Simulation summary

Task: estimate the transition-state theory on r²SCAN+rVV10 result for the etch step (*NH)(*O)Si(OH)2 + H2O(g) → (*NH)Si(OH)3 + *OH (H2O breaking the Si-O back bond; once the site has reacted with 1 H2O) on amorphous Si<sub>2</sub>N<sub>2</sub>O surface bearing 1.7 NH<sub>2</sub> groups, 3.4 OH groups and 3.4 NH groups per square nanometer (Si site, reactant r(Si-O) = 1.62, 1.63, 1.66 Å and r(Si-N) = 1.71 Å, rupture of the 1.66 Å bond, A<sub>cell</sub> = 1.18 nm²) (remark: this method missed its lab check on barriers; its edge-sharing tetrahedra may be unusually reactive; one patch of a glass that a learned potential made; one site of one small amorphous model; the surface is metastable, as it has a lower form).
Answer: common logarithm of the rate in s⁻¹ per empty site for crossing the barrier from the gas at 1 Torr and 250 °C -10.5, common logarithm of the rate in s⁻¹ per empty site for crossing the barrier from the gas at 1 Torr and 600 °C -5.4, log10 of the rate constant in s⁻¹ for reaction from the adsorbed state at 25 °C -21.2, log10 of the rate constant in s⁻¹ for reaction from the adsorbed state at 250 °C -6.8 and log10 of the rate constant in s⁻¹ for reaction from the adsorbed state at 600 °C 0.8

Task: estimate the transition-state theory on r²SCAN+rVV10 result for the reaction O-Si(SiCl3)Cl2* + H2 → O-SiH(SiCl3)Cl* + HCl (co-reactant's ligand exchange; following O-H* + Si2Cl6 → O-Si(SiCl3)Cl2* + HCl; the grafted Si is bonded to one O of the surface; SiCl3 = trichlorosilyl) on α-cristobalite SiO2(101) with 4.9 single silanols per nm² (1.63 nm² cell) (remark: this method missed its lab check on barriers).
Answer: log_10 r for barrier crossing from the gas phase (r in s⁻¹ per unoccupied site, p = 1 Torr, T = 100 °C) -22.5, log_10 r for barrier crossing from the gas phase (r in s⁻¹ per unoccupied site, p = 1 Torr, T = 200 °C) -16.9, log_10 r for barrier crossing from the gas phase (r in s⁻¹ per unoccupied site, p = 1 Torr, T = 300 °C) -13.2 and log_10 r for barrier crossing from the gas phase (r in s⁻¹ per unoccupied site, p = 1 Torr, T = 400 °C) -10.7

Q: What does transition-state theory on HSE06-D3(BJ)//r²SCAN+rVV10 give for the reaction H2 → H* + H* (dissociative adsorption) on m-HfO<sub>2</sub>(-111) surface, adsorbate-free (cell area 1.31 nm²) (remark: r2SCAN+rVV10 missed its lab check on barriers)?
A: The log_10 r for barrier crossing from the gas phase (r in s⁻¹ per unoccupied site, p = 1 Torr, T = 100 °C) is -3.9, the log_10 r for barrier crossing from the gas phase (r in s⁻¹ per unoccupied site, p = 1 Torr, T = 200 °C) is -2.4, the log_10 r for barrier crossing from the gas phase (r in s⁻¹ per unoccupied site, p = 1 Torr, T = 300 °C) is -1.4, the log_10 r for barrier crossing from the gas phase (r in s⁻¹ per unoccupied site, p = 1 Torr, T = 400 °C) is -0.7 and the log10 of the rate constant (s⁻¹) for reaction from the adsorbed state at 100 °C is 2.3.

Q: What does transition-state theory on r²SCAN+rVV10 give for the etch step COF2(g) → COF (on 1 Al and 1 O) + F (on 1 Al), with the surface's Al-Al, Al-O and Al-O parted (COF2 breaking its C-F bond) on pristine α-Al<sub>2</sub>O<sub>3</sub>(0001) (cell area 1.37 nm²) (remark: not checked against measurements; a higher saddle may lie on the way; a lower path may exist)?
A: The common logarithm of the rate in s⁻¹ per empty site for crossing the barrier from the gas at 1 Torr and 600 °C is 4.0, the log10 of the rate constant in s⁻¹ for reaction from the adsorbed state at 25 °C is 5.6, the log10 of the rate constant in s⁻¹ for reaction from the adsorbed state at 250 °C is 8.4 and the log10 of the rate constant in s⁻¹ for reaction from the adsorbed state at 600 °C is 10.0.

Q: What does transition-state theory on RPBE//r²SCAN+rVV10 give for the reaction CCl4(g) → CCl3* + Cl* (dissociative adsorption; CCl3 goes to the As atom and Cl to the Ga atom) at two bonded surface atoms (bare Ga and bare As) on bare GaAs(111)A(2×2) slab (1.66 nm² supercell) (remark: r2SCAN+rVV10 missed its lab check on barriers)?
A: The lg(r/s⁻¹) per free surface site, gas → TS, 1 Torr, 400 °C is -2.7, the lg(r/s⁻¹) per free surface site, gas → TS, 1 Torr, 550 °C is -1.6 and the lg(r/s⁻¹) per free surface site, gas → TS, 1 Torr, 700 °C is -0.9.

Task: estimate the transition-state theory on HSE06-D3(BJ)//r²SCAN+rVV10 result for the etch step (*Ge)Ge(OH)3 + H2O(g) → *GeH + Ge(OH)4(g) (H2O breaking the last Ge-Ge back bond; once the site has reacted with 2 H2O) on Ge(100)-(2×1), with one H on each dimer atom (1.28 nm² cell) (remark: r2SCAN+rVV10 missed its lab check on barriers).
Answer: common logarithm of the rate in s⁻¹ per empty site for crossing the barrier from the gas at 1 Torr and 25 °C -19.5, common logarithm of the rate in s⁻¹ per empty site for crossing the barrier from the gas at 1 Torr and 250 °C -10.3, common logarithm of the rate in s⁻¹ per empty site for crossing the barrier from the gas at 1 Torr and 600 °C -5.3, log10 of the rate constant in s⁻¹ for reaction from the adsorbed state at 25 °C -15.9, log10 of the rate constant in s⁻¹ for reaction from the adsorbed state at 250 °C -4.1 and log10 of the rate constant in s⁻¹ for reaction from the adsorbed state at 600 °C 2.2

Task: estimate the transition-state theory on ωB97M-V//r²SCAN+rVV10 result for the ligand transfer F* + HI → I* + HF, which hands I to a top Al atom (originally bonded to 6 F) on α-AlF<sub>3</sub>(01-12) at its sixfold-coordinated site (1.92 nm² supercell) (remark: r2SCAN+rVV10 missed its lab check on barriers; a higher saddle may lie on the way; the barrier may be largely the molecule's release from another site; the products lie above the transition state).
Answer: log10 of the pseudo-first-order rate constant in s⁻¹ per free site, from the gas at 1 Torr and 150 °C -0.7, log10 of the pseudo-first-order rate constant in s⁻¹ per free site, from the gas at 1 Torr and 250 °C 0.1, log10 of the pseudo-first-order rate constant in s⁻¹ per free site, from the gas at 1 Torr and 350 °C 0.6, log10 of the rate constant (s⁻¹) from the adsorbed state at 150 °C 0.9, log10 of the rate constant (s⁻¹) from the adsorbed state at 250 °C 3.3 and log10 of the rate constant (s⁻¹) from the adsorbed state at 350 °C 4.9

Q: What does transition-state theory on RPBE//r²SCAN+rVV10 give for the etch step H2O2(g) → H2O (near the surface, with no covalent bond to it) + O (on the site's neighbour Si and a further Si), with the surface's Si-Si parted (the first reaction of H2O2 near the Si-Si back bond of (*Si)2(*SiH)SiH; biaxially strained by -2%) on H-Si(100) surface (2×1, 1 H on each dimer atom) (cell area 1.14 nm²) (remark: r2SCAN+rVV10 missed its lab check on barriers; another bond may react more easily)?
A: The common logarithm of the rate in s⁻¹ per empty site for crossing the barrier from the gas at 1 Torr and 25 °C is -14.0, the common logarithm of the rate in s⁻¹ per empty site for crossing the barrier from the gas at 1 Torr and 250 °C is -6.8 and the common logarithm of the rate in s⁻¹ per empty site for crossing the barrier from the gas at 1 Torr and 600 °C is -2.8.

Task: estimate the transition-state theory on r²SCAN+rVV10 result for the etch step (*Ge)2(*SiH)Ge• + CH3F(g) → (*Ge)2(*SiH)GeF + CH3(g) (the dangling bond taking F from CH3F) on H-terminated Si<sub>0.5</sub>Ge<sub>0.5</sub>(100)-(2×1) with one H per dimer atom (cell area 1.22 nm²) (remark: this method missed its lab check on barriers; one random arrangement of the alloy; semilocal DFT tends to lower or remove radicals' barriers).
Answer: common logarithm of the rate in s⁻¹ per empty site for crossing the barrier from the gas at 1 Torr and 25 °C -9.3, common logarithm of the rate in s⁻¹ per empty site for crossing the barrier from the gas at 1 Torr and 250 °C -3.5, common logarithm of the rate in s⁻¹ per empty site for crossing the barrier from the gas at 1 Torr and 600 °C -0.1, log10 of the rate constant in s⁻¹ for reaction from the adsorbed state at 25 °C -3.5 and log10 of the rate constant in s⁻¹ for reaction from the adsorbed state at 250 °C 3.6

Task: estimate the transition-state theory on rev-vdW-DF2//r²SCAN+rVV10 result for the reaction Ga(CH3)3(g) → Ga(CH3)2* + CH3* (dissociative adsorption) at the two atoms of one dimer (bare As and bare As) on clean InAs(001)-β2(2×4) (the dimer is a top one, 2.96 nm² cell) (remark: r2SCAN+rVV10 missed its lab check on barriers).
Answer: lg(r/s⁻¹) per free surface site, gas → TS, 1 Torr, 400 °C -4.5, lg(r/s⁻¹) per free surface site, gas → TS, 1 Torr, 550 °C -3.4, lg(r/s⁻¹) per free surface site, gas → TS, 1 Torr, 700 °C -2.7, log10 of the rate constant in s⁻¹ from the adsorbed state at 400 °C 4.1, log10 of the rate constant in s⁻¹ from the adsorbed state at 550 °C 5.8 and log10 of the rate constant in s⁻¹ from the adsorbed state at 700 °C 6.9

Task: estimate the transition-state theory on rev-vdW-DF2//r²SCAN+rVV10 result for the etch step (*N)2SiF2 + HF(g) → (*N)SiF3 + *NH (HF breaking the Si-N back bond; once the site has reacted with 1 HF) on (10-10) face of beta-Si<sub>3</sub>N<sub>4</sub> carrying 4.5 NH<sub>2</sub> and 4.5 NH groups per square nanometer (cell area 1.32 nm²) (remark: r2SCAN+rVV10 missed its lab check on barriers).
Answer: common logarithm of the rate in s⁻¹ per empty site for crossing the barrier from the gas at 1 Torr and 250 °C -6.2, common logarithm of the rate in s⁻¹ per empty site for crossing the barrier from the gas at 1 Torr and 600 °C -2.8, log10 of the rate constant in s⁻¹ for reaction from the adsorbed state at 25 °C -17.2, log10 of the rate constant in s⁻¹ for reaction from the adsorbed state at 250 °C -4.6 and log10 of the rate constant in s⁻¹ for reaction from the adsorbed state at 600 °C 2.1

Q: What does transition-state theory on RPBE//r²SCAN+rVV10 give for the etch step ClF3(g) → ClF2 (near the surface, with no covalent bond to it) + F (on 1 Se), where the ClF2 is held as an anion (ClF3 breaking its Cl-F bond) on monolayer WSe2 (cell area 1.51 nm²) (remark: not checked against measurements)?
A: The common logarithm of the rate in s⁻¹ per empty site for crossing the barrier from the gas at 1 Torr and 25 °C is 1.0, the common logarithm of the rate in s⁻¹ per empty site for crossing the barrier from the gas at 1 Torr and 250 °C is 1.5 and the common logarithm of the rate in s⁻¹ per empty site for crossing the barrier from the gas at 1 Torr and 600 °C is 2.0.